1. BiHfMg in I4/mmm, Zr atom occupying a Hf lattice site, 1 in 10: HSE12 density of electronic states g(E) within roughly 0.4 eV on either side of the Fermi level 0.333 states/eV per atom
2. M-gadolinium orthoniobate(110) slab, 9.6 Å film: r²SCAN surface energy σ 1.20 J m⁻²
3. rhombohedral Bi in R-3m, Cd substituting for Bi, 1 in 32: HSE (remark: doubtful) substitution energy 0.80 eV
4. Sc6Te4S in C2/m: r²SCAN Debye temperature from elastic constants 282.0 K